Computed values

| crystal | symmetry | case | method | remark | result |
|---|---|---|---|---|---|
| gas-phase dissociative ionization e⁻ + In(C5Me5)Me2 → In(C5Me5)Me + CH3⁺ + 2 e⁻ | - | - | B2GP-PLYP-D3(BJ)//ωB97X-D3(BJ) | not checked against measurements | thermochemical threshold at 0 K 12.13 eV |
| SiCl3CH3 adsorbed on Co/Si-terminated CoSi(100) | - | - | detailed balance with unit sticking on r2SCAN+rVV10//rev-vdW-DF2 | the same calculation in rev-vdW-DF2 missed its lab check on binding energies; an adsorbed state has a lower form, perhaps behind a barrier; the slab's lower magnetic state isn't used | log10 of the rate constant for desorption in s⁻¹ at 200 °C 8.6; log10 of the rate constant for desorption in s⁻¹ at 300 °C 9.9; log10 of the rate constant for desorption in s⁻¹ at 400 °C 10.8 |
| non-crystalline InGaZnO4 | - | O atom (bonded to 1 In, 1 Ga and 2 Zn; 3.57 Å from the defect) at interstitial H (charge -1; as H on metal; nearest metals Zn at 1.7 Å, Zn at 1.7 Å, Ga at 2.8 Å, Zn at 3.4 Å and Ga at 3.5 Å) | LAK on r2SCAN geometries | such values missed their lab check; a learned potential made the glass; usually not the lowest form at this charge; includes a lasting rearrangement of the glass | ¹⁷O C_Q 2.83 MHz |
| Al(CH3CH(CH2)CH3)2(iPr-amd) adsorbed on Al/Co-terminated CoAl(110) | - | iPr-amd: N,N'-diisopropylacetamidinate | optB88-vdW//rev-vdW-DF2 | the same calculation in rev-vdW-DF2 missed its lab check on binding energies | G_ads (harmonic), 10 Pa, 200 °C 0.27 eV; G_ads (harmonic), 10 Pa, 300 °C 0.63 eV; G_ads (harmonic), 10 Pa, 400 °C 1.00 eV |
| free-standing (100) slab of tetragonal (P42/nmc) HfO2 with 8 cation layers | - | indexed on a 3.6 × 3.6 × 5.2 Å cell, with 1 × (3 O replaced by 2 N) on each face per 37 Å² cell | LDA on r2SCAN+rVV10 geometries | not checked against measurements; it may have no barrier to the lower form; only metastable | surface energy σ (mean of both faces, relative to the crystal and free NH3 and H2O at 0 K) 3.68 J m-2; energy with respect to the bulk monoclinic (P21/c) phase and isolated NH3 and H2O molecules at 0 K 1170.6 meV per cation; absolute difference in E_vac between the top and bottom surfaces 0.00 eV |
| reaction Ni(acac)2* + H* → Ni(acac)* + Hacac* on Ni/Si-terminated NiSi(111) precovered with 2.6 H per nm² | - | 1.54 nm² cell, Hacac: acetylacetone (enol), acac: acetylacetonate | r2SCAN+rVV10//rev-vdW-DF2 | the same calculation in rev-vdW-DF2 missed its lab check on clean surfaces' barriers; the layer rearranges into a higher form than its reference, and a lower one may exist; only an estimate, as no saddle converged | activation energy relative to the separately adsorbed reactants 1.51 eV |
| cubic Mo | Im-3m, No. 229 | randomly placed interstitial O atoms, 12.0 per 100 lattice sites | DFT (PBEsol) | - | density 10.0 g/cm^3; volume change relative to the perfect crystal with the same number of lattice sites (uncertainty at least 0.5 percentage points) 6.4 % |
| hcp Ru(0001)–O–Ru(0001) junction with 45.6 O atoms per nm² | - | listed from the bottom up, close-packed rows parallel | r2SCAN meta-GGA | an idealized interface; a lower structure may exist | mean Bader net charge q of the O atoms in the interfacial layer -0.94 e; minimum O-Ru distance 1.91 Å |
| glassy CaMgSi2O6 | - | reaction Si-O + H2O → Si-OH + H-O of one molecule with one Si-O bond, at one 1.59 Å bond picked as typical, with the attacked Si bonded to 4 O, and the leaving O to 1 Si and 2 Ca at angles of 129° and 130° to the bond | PBE0-D3(BJ) on r2SCAN+rVV10 geometries | a learned potential made the glass; the attacked bond doesn't fully break | calculated Eg(Γ) of the product cell 6.66 eV |
| a-SiO2 between two Ru(0001) contacts (1.1 extra O/nm²) | - | O atom (bonded to 2 Si at 1.59 to 1.62 Å with an angle of 161°; 5.0 Å into the amorphous SiO2 from the electrode's outer plane) in a stack | r2SCAN meta-GGA | one small model of the interface | ground-state net Bader charge on the oxygen atom -1.69 e; occupancy gain of the atom carrying the core hole (states within about ±1 eV of EF) 0.00 |
| amorphous mixed oxide of indium, gallium and zinc in the atomic proportions 1:1:4 | - | Zn atom (bonded to 4 O; 3.24 Å from the defect) at an O vacancy (charge 0; the missing O was bonded to 1 In, 1 Ga and 1 Zn; nearest metals In at 1.9 Å, Zn at 2.0 Å, Ga at 2.0 Å, Zn at 3.2 Å and Zn at 3.3 Å) | HSE06 on r2SCAN geometries | such values missed their lab check; a learned potential made the glass; it may ionize in a larger cell | ⁶⁷Zn quadrupole coupling constant (C_Q) 8.2 MHz |
| Ca-substituted polar orthorhombic ZrO2 with Ca on 3.12% of cation sites and 1.56% of the O sites vacant to compensate it | - | (001) film at +1% biaxial strain, one quasi-random Zr31CaO63 cell, single domain, axis 1 the long one and 3 along the polarization as counted from fluorite | r2SCAN+rVV10 | not checked against measurements | elastic constant C44 80 GPa; elastic constant C55 73 GPa; elastic constant C66 104 GPa |
| elementary step CH3C* + * → CH3* + C* on Ir(211) | - | - | optB88-vdW//rev-vdW-DF2 | the same calculation in rev-vdW-DF2 missed its lab check | activation energy from the adsorbed reactant 1.56 eV |
| alpha-quartz SiO2 | P3221, No. 154 | nearest-neighbor N_O–Mg_Si pair, charge 0, spin 1/2, about C1 symmetry | PBEsol on HSE06 geometries | - | net unpaired spin on all magnesium atoms combined 0.00 electrons; net unpaired spin on all nitrogen atoms combined 0.65 electrons; net unpaired spin on all oxygen atoms combined 0.32 electrons; net unpaired spin on all silicon atoms combined 0.03 electrons |
| amorphous In-Ga-Zn oxide (In:Ga:Zn = 4:1:1) | - | O atom (bonded to 2 In and 1 Zn; 2.69 Å from the defect) at interstitial H (charge -1; as H on metal; nearest metals In at 1.8 Å, In at 2.1 Å, Zn at 2.2 Å, Zn at 2.8 Å and Ga at 3.0 Å) | HSE06 on r2SCAN geometries | such values missed their lab check; a learned potential made the glass; the structure isn't a minimum in HSE06; usually not the lowest form at this charge | ¹⁷O C_Q 4.95 MHz |
| process HfH2F(g) + e⁻ → HfH2(g) + F⁺(g) + 2e⁻ | - | - | B2GP-PLYP-D3(BJ)//ωB97X-D3(BJ) | not checked against measurements; a structure keeps a stray imaginary mode | thermochemical threshold at 0 K 24.52 eV |
| gaseous TaCl4(dmp) | - | name: tetrachloro(3-dimethylaminopropyl)tantalum | ωB97X-D3(BJ) | - | min. Ta-Cl distance (centre to ligand) 2.280 Å; longest Ta–Cl distance from the central atom to a ligand 2.351 Å; Ta–C interatomic distance (central atom to ligand) 2.183 Å; distance between the tantalum and nitrogen atoms 2.440 Å; min ∠C-Ta-Cl 85 deg; ∠(C–Ta–Cl)_max 154 deg |
| bulk solid phase of NiCl2 | R-3m | etch reaction NiCl2(s) + HBr(g) → NiClBr(g) + HCl(g) | r2SCAN+rVV10 | - | ΔE_rxn per atom removed (overall reaction) 2.46 eV |
| hydroxylated m-ZrO2(-111) surface (4.5 bridging OH/nm²) | - | tricarbonyl(2,3-dimethylbutadiene)ruthenium adsorbed, 1.33 nm² cell | optB88-vdW//r2SCAN+rVV10 | not checked against measurements | energy change on adsorption of the intact molecule (negative if bound) -1.00 eV |
| water-solvated [CdF2(H2O)4] complex | - | distorted octahedral, singlet | B3LYP-D4/C-PCM with no outer waters | - | shortest Cd–F bond length 2.138 Å; longest Cd–F bond distance 2.197 Å; length of the shortest Cd–OH₂ bond 2.369 Å; d_max(Cd–OH2) 2.550 Å |
| gas-phase dissociative ionization e⁻ + SiMe2(NHtBu) → SiMe2⁺ + NHtBu + 2 e⁻ | - | - | ωB97M-V//ωB97X-D3(BJ) | not checked against measurements | thermochemical threshold at 0 K 10.80 eV |
| reaction of gaseous TaI5 with 13/12 Si3H8(g) to give solid TaSi2, 5/4 SiI4(g) and 13/3 H2(g) | - | - | RPBE//rev-vdW-DF2 | this method missed its lab check, putting depositions too far uphill | E_elec(products) − E_elec(reactants) -1.32 eV; ΔrG at 200 °C, pi = 1 bar for every gas -3.04 eV; ΔrG at 300 °C, pi = 1 bar for every gas -3.36 eV; ΔrG at 400 °C, pi = 1 bar for every gas -3.69 eV |
| 4H-SiC(0001), with one OH on each top Si atom | - | HfCl4 adsorbed, 0.98 nm² cell | optB88-vdW//r2SCAN+rVV10 | not checked against measurements; on the hexagonally stacked one of this polytype's two terraces | energy change on adsorption of the intact molecule (negative if bound) -1.06 eV |
| antimony atom replacing gallium in a free-standing GaSe monolayer | - | - | rev-vdW-DF2 | a lower bound, as the guest's own compounds aren't counted; not checked against measurements | neutral defect formation energy under Ga-rich conditions, with μ_Sb referenced to solid Sb 2.21 eV; neutral defect formation energy under Se-rich conditions, with μ_Sb referenced to solid Sb 1.15 eV |
| IrAl | Pm-3m | N trapped at a vacancy of Ir, N next to 4 Al and 1 Ir, including the vacancy's formation, N taken from N2 gas, removed Ir referred to the pure element | PBEsol on rescaled r2SCAN geometries | not checked against measurements; the real crystal is probably full of vacancies, unlike this ideal one | heat of solution without zero-point correction 1.30 eV; solution energy with zero-point vibrational energy (ZPVE) evaluated at the r2SCAN level 1.33 eV |
| bare W(110) versus amorphous Si3N4 with surface densities of 4.3 nm⁻² NH2 and 4.3 nm⁻² NH | - | initial uptake of Mo(CO)6 after the inhibitor N,N-dimethylaniline (100 Pa; a layer with a one-molecule gap in each cell wherever it stays), precursor at 10 Pa | transition-state theory on rev-vdW-DF2//r2SCAN+rVV10 (no better than guessing on published processes) | this method missed its lab check on sticking probabilities; first steps on ideal surfaces, not a film's selectivity; one patch of a glass that a learned potential made; the slab has a lower form; this approach missed its lab check on selectivity; uptake on W(110) may be too high | orders of magnitude by which uptake on W(110) is faster than on Si3N4 at 150 °C 13.2; orders of magnitude by which uptake on W(110) is faster than on Si3N4 at 250 °C 11.5; orders of magnitude by which uptake on W(110) is faster than on Si3N4 at 350 °C 10.3 |
| clean RuAl(110) surface | - | C atom (in C10H9Ru; bonded to H and 2 C, and to Ru of the surface) of reacted RuCp2 (split into C10H9Ru (on Al and Ru) and H (on Ru)), coverage 1.00 per nm² | r2SCAN ΔSCF on r2SCAN+rVV10 geometries | not checked against measurements; other products may be lower | C 1s core-level shift relative to C bonded to H, 2 C and Ru in gas-phase RuCp2 (adsorbate-free surface's work function added) -1.49 eV; initial-state part of the C 1s shift (relative to C bonded to H, 2 C and Ru in gaseous RuCp2, after adding the adsorbate-free surface's work function) 1.08 eV; final-state (screening) part of the C 1s shift (relative to C bonded to H, 2 C and Ru in gaseous RuCp2, after adding the adsorbate-free surface's work function) -2.57 eV |
| amorphous mixed oxide of indium, gallium and zinc in the atomic proportions 2:1:2 | - | O atom (bonded to 2 In, 1 Ga and 1 Zn; 3.87 Å from the defect) at interstitial H (charge -1; as H on metal; nearest metals Ga at 1.6 Å, Ga at 2.1 Å, Zn at 2.9 Å, Ga at 3.2 Å and Ga at 3.2 Å) | HSE06 on r2SCAN geometries | such values missed their lab check; a learned potential made the glass; usually not the lowest form at this charge; the sign means little, as η is near 1 | ¹⁷O C_Q 3.03 MHz |
| amorphous mixed oxide of indium, gallium and zinc in the atomic proportions 5:1:6 | - | O atom (bonded to 2 In and 1 Zn; 3.26 Å from the defect) at interstitial H (charge -1; as H on metal; nearest metals Zn at 1.6 Å, In at 2.0 Å, Zn at 3.0 Å, Ga at 3.1 Å and Zn at 3.2 Å) | r2SCAN meta-GGA | such values missed their lab check; a learned potential made the glass; usually not the lowest form at this charge | ¹⁷O C_Q 3.78 MHz; asymmetry parameter η of the electric field gradient tensor 0.42 |
| Bi-substituted polar orthorhombic ZrO2 with Bi on 6.25% of cation sites and 1.56% of the O sites vacant to compensate it | - | stress-free, one quasi-random Zr30Bi2O63 cell, uniform polarization reversal through the tetragonal structure | r2SCAN meta-GGA | not checked against measurements | energy barrier for polarization reversal 50.9 meV per formula unit; end-point energy difference of the switching path (final minus initial) at fixed dopant arrangement 40.7 meV per formula unit; c-axis spontaneous polarization, half the polarization change on switching 44.8 μC/cm² |
| amorphous ZrO2 film on amorphous SiO2 | - | O atom (bonded to 2 Si at 1.63 Å with an angle of 130°; 5.9 Å into the amorphous SiO2 from the interface) in a stack | HSE06 ΔSCF | atoms' shifts narrowly missed their lab check; one small model of the interface; includes this model's interface dipole | ΔEB(O 1s) referenced to the average line position inside the a-ZrO2 layer 2.03 eV |
| TiN(111), with a full layer of O in the places of the next N, and H on one O in three | - | surface O atom (bonded to 3 Ti, and to Ti of the adsorbate; 0.1 Å above the adsorbate-free surface's top heavy atom) beside intact adsorbed TiCl4, coverage 1.08 per nm² | r2SCAN+rVV10 | an idealized termination | shortest O-Ti bond distance 2.14 Å; maximum O–Ti bond length 2.16 Å; O–Ti bond length to the adsorbate 1.90 Å |